Simulation summary

formula	symmetry	functional	direct absorption coefficient at 589 nm [per μm]
Mn2PdCl8	C2/m	r2SCAN+U+rVV10 shifted to the HSE06 gap	38
Ba2LaMnTe5	Cmc2_1	r2SCAN+rVV10 shifted to the HSE06 gap	10